First-principles data

| formula | symmetry | case | functional | remark | result | measured |
|---|---|---|---|---|---|---|
| Ca4O3F2 | C2/m, #12 | - | DFT (r2SCAN) | - | wavenumber ν̃ of the most intense IR line 350 cm-1; intensity of the strongest infrared line 935 km/mol; total IR intensity 4515 km/mol; highest polar LO phonon frequency 566 cm-1 | - |
| Rb2PtH4 | P42/mnm | holes | HSE06 + SOC | The holes are so heavy that they may hop rather than move in bands, which the calculation assumes | absolute Seebeck coefficient S(T = 300 K) at doping level N = 1e+18 cm⁻³ 834 μV K⁻¹; absolute Seebeck coefficient S(T = 300 K) at doping level N = 1e+19 cm⁻³ 635 μV K⁻¹; absolute Seebeck coefficient S(T = 300 K) at doping level N = 1e+20 cm⁻³ 437 μV K⁻¹; absolute Seebeck coefficient S(T = 300 K) at doping level N = 1e+21 cm⁻³ 235 μV K⁻¹ | - |
| Zn2GeSiN4 | I-4, #82 | at T = 300 K | DFT (r2SCAN) | - | κ_lat 53 W/mK; κ_lat without phonon-isotope scattering 58 W/mK; lattice thermal conductivity κL for 100 nm grains 14 W/mK; lattice thermal diffusivity 21 mm²/s; constant-volume volumetric heat capacity ρc_v 2.57 MJ/(m³ K); heat-capacity-weighted anharmonic phonon linewidth as a percentage of frequency 0.57 | - |
| L12 TiAl3 | Pm-3m, #221 | - | DFT (r2SCAN) | - | average linear TEC at T = 100 K 4.7 10⁻⁶/K; average linear TEC at T = 200 K 9.5 10⁻⁶/K; average linear TEC at T = 300 K 11.1 10⁻⁶/K; average linear TEC at T = 400 K 11.8 10⁻⁶/K; average linear TEC at T = 500 K 12.1 10⁻⁶/K; average linear TEC at T = 700 K 12.5 10⁻⁶/K | TiAl3 (I4/mmm): linear thermal expansion coefficient 14 10⁻⁶/K |
| ordered Ba0.5Ca1.5Ge | Pmc21, #26 | - | DFT (r2SCAN) | without LO-TO splitting | highest Γ-point phonon frequency 211 cm-1 | - |
| PrBi intermetallic | Fm-3m, #225 | electrons | r²SCAN + SOC | The undoped crystal's own electrons and holes change the coefficient by 10 μV/K or more up to 10²¹ per cm³ at 300 K, up to 10²¹ at 600 K and up to 10²¹ at 900 K, and the second set's often at heavier doping and lower temperature too. Those values hang on the overlap, and on giving electrons and holes the same relaxation time. r2SCAN can close a real gap. In the DFT code and without spin-orbit coupling, HSE06 gives these bands no gap | absolute Seebeck coefficient S(T = 900 K) at doping level N = 1e+18 cm⁻³ -27 μV K⁻¹; absolute Seebeck coefficient S(T = 900 K) at doping level N = 1e+19 cm⁻³ -27 μV K⁻¹; absolute Seebeck coefficient S(T = 900 K) at doping level N = 1e+20 cm⁻³ -29 μV K⁻¹; absolute Seebeck coefficient S(T = 900 K) at doping level N = 1e+21 cm⁻³ -36 μV K⁻¹ | - |
| cubic BaBiO3 | Fm-3m | - | DFT (r2SCAN) | - | Fermi-level DOS including spin-orbit effects 0.04 per eV per atom | - |
| Cd4Al6MoO16 | I-43m | - | DFT (r2SCAN) | has imaginary modes | highest polar LO phonon frequency 947 cm-1 | - |
| rock-salt HfC | Fm-3m, #225 | - | r²SCAN + SOC | The undoped crystal's own electrons and holes change the coefficient by 10 μV/K or more up to 10²¹ per cm³ at 300 K, up to 10²¹ at 600 K and up to 10²¹ at 900 K, and the second set's often at heavier doping and lower temperature too. Those values, of which some even have their sign reversed, hang on the overlap, and on giving electrons and holes the same relaxation time. r2SCAN can close a real gap. HSE06 gives these bands no gap | intrinsic Seebeck coefficient at 300 K -11 μV K⁻¹; intrinsic Seebeck coefficient at 600 K -19 μV K⁻¹; intrinsic Seebeck coefficient at 900 K -24 μV K⁻¹ | - |
| ordered Mg0.5Zn0.5O | Pmc21, #26 | electrons | r²SCAN + SOC | - | peak thermoelectric power factor per relaxation time at 300 K 2.3 ×10¹⁰ W/(m K² s); peak thermoelectric power factor per relaxation time at 600 K 6.3 ×10¹⁰ W/(m K² s); peak thermoelectric power factor per relaxation time at 900 K 11 ×10¹⁰ W/(m K² s) | - |
| NaBa4B3N6 | Im-3m, #229 | electrons | r²SCAN + SOC | - | absolute Seebeck coefficient S(T = 600 K) at doping level N = 1e+18 cm⁻³ -635 μV K⁻¹; absolute Seebeck coefficient S(T = 600 K) at doping level N = 1e+19 cm⁻³ -438 μV K⁻¹; absolute Seebeck coefficient S(T = 600 K) at doping level N = 1e+20 cm⁻³ -253 μV K⁻¹; absolute Seebeck coefficient S(T = 600 K) at doping level N = 1e+21 cm⁻³ -110 μV K⁻¹ | - |
| K3CaHP2O8 | C2/m, #12 | - | DFT (r2SCAN) | has imaginary modes; without LO-TO splitting | highest Γ-point phonon frequency 1530 cm-1 | - |
| antifluorite Na2Se | - | - | DFT (r2SCAN) | - | temperature coefficient of the band gap at 300 K -1.03 meV/K; energy gap shift due to zero-point motion -212 meV; ΔEg at 300 K relative to the static-lattice gap -426 meV; change in band gap from 0 to 300 K -214 meV; orientationally averaged clamped-ion permittivity 3.50 | - |
| NaSr3PdO6 (sodium strontium palladium oxide) | R-3c, #167 | - | DFT (r2SCAN) | - | average on-site IFC (Na) 73 N/m; average on-site IFC (Sr) 109 N/m; average on-site IFC (Pd) 563 N/m; average on-site IFC (O) 142 N/m | - |
| Er3GaS6 (erbium gallium sulfide) | Cmc21, #36 | - | DFT (r2SCAN) | - | shortest Ga–S distance 2.26 Å; shortest Er–S distance 2.64 Å | - |
| NaLiNb2O4 (sodium lithium niobium oxide) | P-3m1, #164 | - | DFT (r2SCAN) | - | O c-axis RMS displacement at 298 K 0.061 Å; rms displacement of O perpendicular to c at 298 K 0.064 Å | - |